Simulation summary

Co2CrGa (space group Fm-3m) was studied in DFT-PBEsol, where its resistivity ρ at 300 K equals 50.0 μΩ-cm.